Calculated properties

When orthorhombic MgRh4In3 (Cmmm) is calculated with PET-OMAD-S (machine-learned potential), the incompressibility is 149 GPa.
When tetragonal Pt5ZnSi (P4/mmm) is calculated with PET-OMat-S (machine-learned potential), the incompressibility is 197 GPa.
When orthorhombic Ga3AlP3As (Pmm2) is calculated with GFN1-xTB (tight binding), the incompressibility is 66 GPa.
We ran PET-MAD-S 1.6 (machine-learned potential) on tetragonal Nb8Ru (I4/mmm) and found that its incompressibility is 129 GPa.
When monoclinic CrPtPdNi (P2/m) is calculated with MACE-MPA-0 (machine-learned potential) (remark: not the ground state), the incompressibility is 169 GPa.
When triclinic Ge8H24N6NiO4 (P-1) is calculated with rVV10, the incompressibility is 11 GPa.
When cubic Ba3ScO (Pm-3m) is calculated with WC, the incompressibility is 35 GPa.
We ran PET-MAD-S 1.6 (machine-learned potential) on monoclinic Ag2MgZrSeS3 (Pm) and found that its incompressibility is 60 GPa.
We ran PBEsol on cubic Rb2LiScH6 (Fm-3m) and found that its incompressibility is 24 GPa.
We ran PET-OMat-S (machine-learned potential) on tetragonal Y2Pt5Si2 (P4/mmm) and found that its incompressibility is 155 GPa.
When tetragonal UNi5Si3 (P4/mmm) is calculated with PBEsol, the incompressibility is 189 GPa.
When monoclinic RuInO4 (P21/c) is calculated with MACE-MPA-0 (machine-learned potential), the incompressibility is 172 GPa.
We ran r2SCAN on ZrCo2In (Fm-3m) and found that its incompressibility is 144 GPa.
When tetragonal Ti3NbRu2 (P4/mmm) is calculated with PBEsol, the incompressibility is 194 GPa.
When BaPdPt2O6 (Cmmm) (on the lattice of SrPdPt2O6) is calculated with PBEsol (remark: doubtful: two programs disagree under PBEsol), the incompressibility is 231 GPa.
When trigonal ordered ZnSe0.8Te0.2 (P3m1) is calculated with SevenNet-l3i5 (machine-learned potential), the incompressibility is 52 GPa.